Simulation summary

intermetallic Y₅AuAl₄ (space group No. 123) by r2SCAN meta-GGA => bare intraband plasma frequency ħω_p 3.21 eV, minimum Drude plasma frequency over polarization directions 2.11 eV, lowest plasmon frequency 13.21 eV, localized surface plasmon resonance quality factor −ε1/ε2 at 633 nm 0.10, solar absorptance of an opaque sample 42 %, T_vis of a 10 nm film 20 %
La₆SbAs₂Se₃ (space group No. 12) by r2SCAN+rVV10 => bare intraband plasma frequency ħω_p 3.64 eV, minimum Drude plasma frequency over polarization directions 3.41 eV, lowest plasmon frequency 1.40 eV, width of the transparency window above the plasmon 0.39 eV, solar absorptance of an opaque sample 60 %, T_vis of a 10 nm film 59 %
intermetallic FeNi₂Zn (space group No. 139) by r2SCAN meta-GGA => bare intraband plasma frequency ħω_p 6.30 eV, minimum Drude plasma frequency over polarization directions 5.92 eV, lowest plasmon frequency 12.02 eV, localized surface plasmon resonance quality factor −ε1/ε2 at 633 nm 0.08, solar absorptance of an opaque sample 35 %, T_vis of a 10 nm film 16 %
Zn3Al9S16 (space group R3m) by r2SCAN meta-GGA => bare intraband plasma frequency ħω_p 2.17 eV, minimum Drude plasma frequency over polarization directions 1.76 eV, lowest plasmon frequency 1.05 eV, width of the transparency window above the plasmon 3.40 eV, solar absorptance of an opaque sample 79 %, T_vis of a 10 nm film 93 %
calcium lanthanum tin oxide Ca₂LaSnO (space group No. 123) by r2SCAN meta-GGA => bare intraband plasma frequency ħω_p 3.09 eV, minimum Drude plasma frequency over polarization directions 3.03 eV, lowest plasmon frequency 8.51 eV, solar absorptance of an opaque sample 60 %, T_vis of a 10 nm film 37 %, hyperbolic bandwidth 0.00 eV
intermetallic V₆PdSn (space group No. 200) by r2SCAN meta-GGA => bare intraband plasma frequency ħω_p 1.80 eV, lowest plasmon frequency 17.18 eV, localized surface plasmon resonance quality factor −ε1/ε2 at 633 nm 0.00, solar absorptance of an opaque sample 38 %, T_vis of a 10 nm film 16 %, mean ε2 over 800–2500 nm (interband only, no Drude term) 53
intermetallic ScRuRhAl (space group No. 216) by r2SCAN meta-GGA => bare intraband plasma frequency ħω_p 5.49 eV, lowest plasmon frequency 15.61 eV, localized surface plasmon resonance quality factor −ε1/ε2 at 633 nm 0.01, solar absorptance of an opaque sample 46 %, T_vis of a 10 nm film 35 %, mean ε2 over 800–2500 nm (interband only, no Drude term) 17
Y2PdIn (space group P4/mmm) by r2SCAN meta-GGA => bare intraband plasma frequency ħω_p 4.48 eV, minimum Drude plasma frequency over polarization directions 4.05 eV, lowest plasmon frequency 11.73 eV, solar absorptance of an opaque sample 45 %, T_vis of a 10 nm film 30 %, hyperbolic bandwidth 0.00 eV
Sc2Ru5GeSi2 (space group P4/mbm) by r2SCAN meta-GGA => bare intraband plasma frequency ħω_p 3.45 eV, minimum Drude plasma frequency over polarization directions 2.68 eV, lowest plasmon frequency 8.94 eV, solar absorptance of an opaque sample 53 %, T_vis of a 10 nm film 27 %, hyperbolic bandwidth 0.00 eV
LaRuSiN (space group No. 129) by r2SCAN meta-GGA => bare intraband plasma frequency ħω_p 2.48 eV, minimum Drude plasma frequency over polarization directions 2.40 eV, lowest plasmon frequency 14.75 eV, solar absorptance of an opaque sample 56 %, T_vis of a 10 nm film 38 %, hyperbolic bandwidth 0.00 eV
intermetallic Hf₄NiPd (space group No. 124) by r2SCAN meta-GGA => bare intraband plasma frequency ħω_p 1.88 eV, minimum Drude plasma frequency over polarization directions 1.61 eV, lowest plasmon frequency 15.93 eV, localized surface plasmon resonance quality factor −ε1/ε2 at 633 nm 0.38, solar absorptance of an opaque sample 36 %, T_vis of a 10 nm film 26 %
Y₈C₃O (space group No. 166) by r2SCAN+rVV10 => bare intraband plasma frequency ħω_p 2.73 eV, minimum Drude plasma frequency over polarization directions 1.60 eV, lowest plasmon frequency 12.89 eV, solar absorptance of an opaque sample 58 %, T_vis of a 10 nm film 52 %, hyperbolic bandwidth 0.00 eV
La2MgAl (space group Fm-3m) by r2SCAN meta-GGA => bare intraband plasma frequency ħω_p 2.33 eV, lowest plasmon frequency 4.94 eV, width of the transparency window above the plasmon 0.00 eV, localized surface plasmon resonance quality factor −ε1/ε2 at 633 nm 0.12, solar absorptance of an opaque sample 40 %, T_vis of a 10 nm film 19 %
intermetallic NbRhIrZn (space group No. 216) by r2SCAN meta-GGA => bare intraband plasma frequency ħω_p 3.42 eV, lowest plasmon frequency 15.65 eV, solar absorptance of an opaque sample 47 %, T_vis of a 10 nm film 21 %, mean ε2 over 800–2500 nm (interband only, no Drude term) 29
intermetallic Y₃Pt₄In₇ (space group No. 12) by r2SCAN meta-GGA => bare intraband plasma frequency ħω_p 3.60 eV, minimum Drude plasma frequency over polarization directions 2.62 eV, lowest plasmon frequency 12.79 eV, localized surface plasmon resonance quality factor −ε1/ε2 at 633 nm 0.49, solar absorptance of an opaque sample 37 %, T_vis of a 10 nm film 28 %
strontium copper silicide Sr₃Cu₄Si₂ (space group No. 12) by r2SCAN meta-GGA => bare intraband plasma frequency ħω_p 3.04 eV, minimum Drude plasma frequency over polarization directions 1.93 eV, lowest plasmon frequency 11.94 eV, localized surface plasmon resonance quality factor −ε1/ε2 at 633 nm 0.31, solar absorptance of an opaque sample 44 %, T_vis of a 10 nm film 33 %